With SevenNet-l3i5 (machine-learned potential), we obtain for orthorhombic Ba3O9PbSnZr (Amm2, No. 38) a shear modulus (Hill average) of 77.52 GPa and a Young's modulus (Hill average) of 194.1 GPa.
With MACE-MPA-0 (machine-learned potential), we obtain for orthorhombic Hf3O8W (Pmmm, No. 47) a shear modulus (Hill average) of 109.2 GPa, a Young's modulus (Hill average) of 288.4 GPa, a Poisson's ratio (Hill average) of 0.321, a longitudinal speed of sound in a polycrystal of 6.188 km/s, a transverse speed of sound in a polycrystal of 3.178 km/s and an elastic Debye temperature of 478.7 K.
As measured, Si (Fd-3m) has a shear modulus of 65 GPa (single crystal, approximate) and a Young's modulus of 161 GPa (polycrystal). As measured, Si (cubic, Fd-3m) has a longitudinal speed of sound of 9 km/s and a transverse speed of sound of 5.344 km/s (0 K). As measured, Si (diamond, Fd-3m) has a Poisson's ratio of 0.27 (single crystal, 300 K) and a Knoop hardness of 1150 kgf/mm² (300 K). Calculations on BC8 silicon with LDA (remark: doubtful) yield a shear modulus (Hill average) of 67.27 GPa, a Young's modulus (Hill average) of 162.6 GPa, a Poisson's ratio (Hill average) of 0.209, a Vickers hardness (empirical estimate) of 10.16 GPa, a longitudinal speed of sound in a polycrystal of 8.386 km/s and a transverse speed of sound in a polycrystal of 5.088 km/s.
Calculations on Cs4GaVAs4 (I222) with PET-OMat-S (machine-learned potential) yield a shear modulus (Hill average) of 7.34 GPa and a Young's modulus (Hill average) of 19.00 GPa.
Calculations on trigonal Cu2InO4Y (P-3m1, No. 164) with MACE-MPA-0 (machine-learned potential) yield a shear modulus (Hill average) of 34.04 GPa, a Young's modulus (Hill average) of 92.78 GPa, an elastic constant C11 of 155.3 GPa, an elastic constant C12 of 66.74 GPa, an elastic constant C13 of 87.53 GPa and an elastic constant C33 of 261.8 GPa.
Calculations on HfTaW (Imma) with SevenNet-0 (machine-learned potential) yield a shear modulus (Hill average) of 38.13 GPa and a Young's modulus (Hill average) of 107.2 GPa.
In the lab, CdTe (F-43m) shows a shear modulus of 14.2 GPa, a Young's modulus of 36.52 GPa (cubic), a Poisson's ratio of 0.41 (zincblende), a longitudinal speed of sound of 3.35 km/s (zincblende) and a transverse speed of sound of 1.7 km/s (zincblende, 300 K). With MACE-MPA-0 (machine-learned potential), we obtain for cadmium telluride a shear modulus (Hill average) of 11.81 GPa, a Young's modulus (Hill average) of 31.65 GPa, an energy relative to the wurtzite structure of 2.01 meV/atom, a Poisson's ratio (Hill average) of 0.340, a longitudinal speed of sound in a polycrystal of 3.000 km/s and a transverse speed of sound in a polycrystal of 1.477 km/s.
Calculations on trigonal Al2GaP3 (P3m1, No. 156) with PBEsol yield a shear modulus (Hill average) of 48.03 GPa, a Young's modulus (Hill average) of 121.5 GPa, an elastic constant C11 of 159.7 GPa, an elastic constant C12 of 54.53 GPa and an elastic constant C13 of 44.93 GPa.